{"compound": "Sc5Sb4S", "space_group": "No. 139", "method": "r2SCAN meta-GGA", "free-carrier plasma energy without interband screening [eV]": 2.75, "smallest principal Drude plasma energy ħω_p [eV]": 1.97, "lowest volume plasmon energy Ep [eV]": 16.09, "solar absorptance at zero transmittance [%]": 57, "luminous transmittance of a 10 nm thick film [%]": 31, "spectral width of the hyperbolic regime [eV]": 0.00}
{"compound": "Tl2CeGeS4", "space_group": "No. 10", "method": "r2SCAN+rVV10", "mh* at 15° from [101] [m0]": 0.29, "hole mass along the b-axis [m0]": 0.56, "mh* at 10° from [10−1] [m0]": 1.7}
{"compound": "Mg2B2O5", "space_group": "P21/c", "method": "HSE06 hybrid DFT", "theoretical energy gap [eV]": 7.25}
{"compound": "LaCu2Al2", "space_group": "No. 139", "method": "r2SCAN meta-GGA", "La 5d electron count per atom (filled states)": 2.3, "barycentre of the filled part of the La 5d band referenced to the Fermi energy [eV]": -2.01, "La 4f electron count per atom (filled states)": 0.1, "barycentre of the filled part of the La 4f band referenced to the Fermi energy [eV]": -1.74, "Cu 3d electron count per atom (filled states)": 9.7, "barycentre of the filled part of the Cu 3d band referenced to the Fermi energy [eV]": -3.26}
{"compound": "La2CoIn", "space_group": "No. 123", "method": "r2SCAN meta-GGA", "μ0M [T]": 0.093, "spin polarization ratio at the Fermi level [%]": -7}
{"compound": "Au7Sn2Ge2", "space_group": "No. 12", "method": "r2SCAN meta-GGA", "Ge 4s electron count per atom (filled states)": 1.7, "barycentre of the filled part of the Ge 4s band referenced to the Fermi energy [eV]": -8.43, "Ge 4p electron count per atom (filled states)": 2.8, "barycentre of the filled part of the Ge 4p band referenced to the Fermi energy [eV]": -3.98}
{"compound": "Li5ThO5", "space_group": "C2/m", "method": "r2SCAN meta-GGA", "average Bader volume per Li atom [Å^3]": 3.5, "average Bader volume per Th atom [Å^3]": 17.3, "average Bader volume per O atom [Å^3]": 19.4}
{"compound": "Ta7Mn6", "space_group": "No. 166", "method": "r2SCAN meta-GGA", "plasma frequency [eV]": 1.71, "rms band velocity at the Fermi level [×10⁵ m/s]": 1.43, "product of resistivity and mean free path [×10⁻¹⁶ Ω m²]": 26.8, "minimum plasma energy ħω_p [eV]": 1.67, "ωp,max [eV]": 1.78, "ρλ product along the best axis [×10⁻¹⁶ Ω m²]": 25.8}